[DFT (PBEsol)] strontium hafnium titanium oxide (Sr2HfTiO6) [P4/mmm], P = 2.5 GPa: volume = 12.7 Å³/atom